TiNiAl4(010) surface in Amm2, 7.8 Å thick film / PBEsol / mean distance to the nearest neighbour 2.540 Å / distance between the film's outermost nuclei 6.254 Å / shortest distance between two atoms 2.346 Å
ZnSiN2(11-20) surface in P3m1, 7.7 Å thick film / PBE / mean distance to the nearest neighbour 1.773 Å / distance between the film's outermost nuclei 6.728 Å / shortest distance between two atoms 1.641 Å
TiCrSb2(10-10) surface in P-3m1, 14.0 Å thick film / PBEsol / mean distance to the nearest neighbour 2.704 Å / distance between the film's outermost nuclei 12.87 Å / shortest distance between two atoms 2.678 Å
wurtzite CdTe in P63mc, (10-10) surface, 4.0 Å film / PBEsol / mean distance to the nearest neighbour 2.750 Å / distance between the film's outermost nuclei 2.084 Å / shortest distance between two atoms 2.750 Å